| Crystal | Symmetry | Functional | Remark | Result |
|---|---|---|---|---|
| LiLuCl4 | I41/a | HSE06 | - | computed smallest valence-to-conduction band gap at the same k-point 6.312 eV; median energy of optical transitions 10.75 eV |
| Rh2Ni3 | Immm | PBEsol+DMFT | - | maximum long-time d-shell magnetic moment in the paramagnetic phase 0.230 Bohr magnetons; maximum equal-time d-shell moment 1.259 Bohr magnetons; quasiparticle mass enhancement factor m*/mb 1.613 |
| La2Rh3Hg | R-3m | PET-MAD-S 1.6 (machine-learned potential) | - | K0 114 GPa |
| Hf2VAl | P4/mmm | r²SCAN | doubtful: the cells may be in different spin or electronic states, so their differences needn't come from the stated change | density of states within about 0.2 eV of the Fermi energy 0.490 states/eV per atom; average band velocity magnitude at EF 3.390 10⁵ m/s |